## Sc5O2 (space group C2/c)
r²SCAN results
Drude plasma frequency: 0.88 eV
root mean square (RMS) electron velocity on the Fermi surface: 2.05 ×10⁵ m/s
product of electrical resistivity ρ and carrier mean free path λ: 141 ×10⁻¹⁶ Ω m²
lowest plasma frequency ω_p: 0.83 eV
maximum Drude plasma frequency: 0.91 eV
ρ × λ (best axis): 136 ×10⁻¹⁶ Ω m²

## La4Ir (space group Cmce), 193Ir Mössbauer spectroscopy
r²SCAN results
ΔE_Q(Ir): 0.99 mm/s
zz component of the Ir electric-field-gradient tensor in its principal axis system: 6.13 ×10²¹ V/m²
EFG asymmetry parameter η at the Ir site: 0.50

## BaMgO2 (space group P4/nmm), lanthanum dopant on a barium site (La(Ba)), under the most favorable growth conditions for the defect
r²SCAN with HSE06 band edges results
remark: further charges may be stable
defect formation energy with E_F halfway between the VBM and CBM: -0.94 eV

## Y3Au2Al7 (space group R-3m)
r²SCAN results
zz component of the Au electric-field-gradient tensor in its principal axis system: -13.2 ×10²¹ V/m²
EFG asymmetry parameter η at the Au site: 0.00
Au quadrupolar coupling magnitude: 175 MHz
position of the highest-frequency peak in the gold NQR spectrum: 87.6 MHz